First-principles data

According to HSE06, the (010) facet of marcasite FeS₂ (10.8 Å slab) (remark: doubtful) has an E_vac − E_CBM of 4.5 eV. According to PBE, a substitutional iron impurity at the copper site (FeCu) in tetragonal CuAl₄ (I4/mmm) (substituted fraction x = 1/5) (remark: doubtful) has a N(E) within ~0.4 eV of EF of 0.371 states/eV per atom.